Simulation summary

* gallium indium arsenide Ga5InAs6 (No. 156): LDA (remark: doubtful: it includes the strain energy of another functional's geometry) formation energy -0.30 eV per atom
* gold indium silicide AuInSi (No. 107): PW91 formation energy 0.20 eV per atom
* LaY2ScO6 (P3m1): PBEsol formation energy -3.53 eV per atom
* intermetallic TiWCu2 (No. 25): AM05+SOC (remark: doubtful: it includes the strain energy of another functional's geometry) formation energy 0.24 eV per atom
* scandium aluminum nitride Sc5Al3N8 (No. 156): PET-MAD-S 1.6 (machine-learned potential) formation energy -1.80 eV per atom
* intermetallic Ta4Co7Ag (No. 12): PBEsol formation energy -0.07 eV per atom
* Ta2O5 (Cmmm): PBEsol (remark: doubtful: it includes the strain energy of another functional's geometry) formation energy -2.90 eV per atom [observed: Ta2O5 (β): formation enthalpy -489 kcal/mol, or -3.029 eV/atom (powder, 298.15 K, combustion bomb calorimetry)]
* potassium iron vanadium oxide K2FeV2O7 (No. 113): PBE+U formation energy -2.31 eV per atom
* ScNbO4 (P-4m2): revTPSS (remark: doubtful: it includes the strain energy of another functional's geometry) formation energy -2.84 eV per atom
* Sn2GeC (Pmm2): PBEsol formation energy 0.60 eV per atom
* thallium copper manganese nitride TlCuMnN2 (No. 115): BLYP formation energy 0.14 eV per atom
* ScFeAl (Amm2): PBE formation energy -0.40 eV per atom
* strontium zinc vanadium oxide Sr6ZnV2O12 (No. 12): PBE+U formation energy -2.87 eV per atom
* intermetallic La2Rh2Cd (No. 127): rSCAN (remark: doubtful: it includes the strain energy of another functional's geometry) formation energy -0.68 eV per atom
* SrAlGeH (No. 156): r2SCAN (remark: doubtful: it includes the strain energy of another functional's geometry) formation energy -0.60 eV per atom
* aluminum niobate (No. 4): PBEsol (remark: doubtful: it includes the strain energy of another functional's geometry) formation energy -2.79 eV per atom
* AuBiH4 (Cmmm): vdW-DF-cx (remark: doubtful: it includes the strain energy of another functional's geometry) formation energy 0.47 eV per atom
* Cr2GeO5 (No. 36): PBE+U formation energy -2.09 eV per atom
* lithium cadmium cobalt fluoride LiCdCoF6 (No. 163), FM spin arrangement: rSCAN (remark: doubtful: it includes the strain energy of another functional's geometry) formation energy -2.49 eV per atom
* intermetallic Fe2PtPdNi8 (No. 10): PET-OMat-S (machine-learned potential) formation energy -0.06 eV per atom
* wurtzite tin carbide: PBE formation energy 0.75 eV per atom
* Pd2Ni2GeSi (P-6m2): MACE-MPA-0 (machine-learned potential) formation energy -0.41 eV per atom
* HfSi3O8 (No. 5): WC (remark: doubtful: it includes the strain energy of another functional's geometry) formation energy -2.86 eV per atom
* AuCu2AsS4 (No. 111): PET-MAD-S 1.6 (machine-learned potential) formation energy -0.14 eV per atom